HgLi$_2$Si$_2$O$_6$ (R$\bar{3}$) was studied in LDA (remark: doubtful), where its hole conductivity effective mass (directional harmonic mean) equals 2.622 m_0.
Within r2SCAN, In4PAs3 (R3m) (remark: doubtful: the gap is so narrow that the bands may be inverted) is found to have a hole conductivity effective mass (directional harmonic mean) of 0.056 m_0.
Within LDA, yttrium indium gallium nitride (Y$_6$InGaN$_8$) (C2/m) (under uniaxial strain of -0.8% in the [010] direction) is found to have a hole conductivity effective mass (directional harmonic mean) of 0.571 m_0, an energy relative to the unstrained structure of 0.682 meV atom⁻¹ and a longitudinal stress in uniaxial tension (+) or compression (−) of -2.018 GPa.
Within SCAN, BiNa$_2$SbO$_6$ (R3) (+1% biaxial strain parallel to (0001)) (remark: doubtful) is found to have a hole conductivity effective mass (directional harmonic mean) of 5.553 m_0.
CsBr$_2$Cl (P4/mmm) was studied in PBEsol (remark: doubtful), where its hole conductivity effective mass (directional harmonic mean) equals 2.295 m_0.
Within PBE, lutetium indium nitride (Lu$_2$InN$_3$) (Immm) (remark: doubtful) is found to have a hole conductivity effective mass (directional harmonic mean) of 0.587 m_0.
Within rev-vdW-DF2, GeO (Cmc2$_1$) is found to have a hole conductivity effective mass (directional harmonic mean) of 1.173 m_0.
Within PBE, GeSc2Te4 (Cccm) (remark: doubtful: the gap is so narrow that the bands may be inverted) is found to have a hole conductivity effective mass (directional harmonic mean) of 0.279 m_0.
magnesium cadmium zinc telluride (MgCdZn$_2$Te$_4$) (P$\bar{4}$m2) was studied in PBE, where its hole conductivity effective mass (directional harmonic mean) equals 0.224 m_0, its G$_H$ equals 16.61 GPa, its Hill-averaged Young's modulus equals 43.56 GPa, its C$_{11}$ equals 64.64 GPa and its C$_{12}$ equals 18.61 GPa.
Na2O (Pnma) (+2% uniaxial strain along [100]) was studied in LDA (remark: doubtful), where its hole conductivity effective mass (directional harmonic mean) equals 0.995 m_0.
Within PBEsol, yttrium tantalum oxide (YTaO$_4$) (P$\bar{4}$m2) is found to have a hole conductivity effective mass (directional harmonic mean) of 1.333 m_0.
Al$_3$PAs$_2$ (P3m1) (+0.5% biaxial strain parallel to (11$\bar{2}$0)) was studied in PBE, where its hole conductivity effective mass (directional harmonic mean) equals 0.289 m_0, its energy relative to the unstrained structure equals 0.514 meV atom⁻¹ and its average in-plane normal stress (+ tensile, − compressive) equals 0.757 GPa.